Simulation summary

We ran transition-state theory on optB88-vdW//r2SCAN+rVV10 on the reaction [C5H6N]* + Ru(tmm)(CO)3 → [C5H6N]Ru(tmm)(CO)2* + CO (Ru(tmm)(CO)3 = tricarbonyl(trimethylenemethane)ruthenium) at a full inhibitor layer of pyridine (bound by pyridine + H* → C5H6N*; 1.4 per nm²) on amorphous TiO2 surface bearing 4.1 OH groups per nm² (cell footprint 1.46 nm², gas pressure set to 10 Pa) (remark: not checked against measurements; from a constrained structure, not a true saddle; one patch of a glass that a learned potential made; the reference layer relaxed to a lower form; with estimated vibrations) and found that its log10 k_fwd (k_fwd in s⁻¹, adsorbed reactant) at 250 °C is -9.3.
We ran GGA-PBEsol on P42/nmc tetragonal ZrO2, Be on 6.25% of cation sites, compensating O vacancies on 3.12% of O sites (relaxed lattice parameters and positions (zero stress), one Zr30Be2O62 SQS, no configurational averaging) (remark: not checked against measurements) and found that its direction-averaged optical permittivity is 5.37.